Simulation summary

Formula & Symmetry & System & Functional & C44 [GPa] & Poisson's ratio (Voigt–Reuss–Hill average) & Longitudinal wave speed cL in a polycrystal [km/s] & vt (polycrystal) [km/s] & Elastic Debye temperature θD [K] \\
\hline
Ba4HgPb2 & R-3m & on the lattice of Sr4HgPb2 & SevenNet-l3i5 (machine-learned potential) & 7.96 & 0.386 & 2.663 & 1.146 & 114.0 \\